Computed values

Within r²SCAN+rVV10 shifted to the HSE06 gap, LaSmNI₂Br (C2/m) is found to have a refractive index in the long-wavelength limit of 2.22, an electronic part of the relative permittivity (εel) of 4.94, a n at 589 nm of 2.33, a double refraction at long wavelengths of 0.078, a 589 nm birefringence of 0.098 and a direct optical absorption onset E_onset at 1 μm⁻¹ of 2.77 eV. Within hybrid DFT (HSE06), C16H16Au2Cl4CuN10 (C2/m) is found to have a maximum magnitude of the atomic-sphere moment μ(Cu) of 0.75 μB.